ZnSnO2 (P4mm)
functional: optB88-vdW
average volume per atom: 17.2 Å³/atom

Fe3Li3Se4 (Cm)
functional: PET-OMat-S (machine-learned potential)
remark: not the ground state
average volume per atom: 19.7 Å³/atom

Al3BN4 (P3m1)
functional: LDA
average volume per atom: 9.2 Å³/atom

Al2NP (P3m1), +1.2% uniaxial strain along [1-100]
functional: PET-OMAD-S (machine-learned potential)
average volume per atom: 15.0 Å³/atom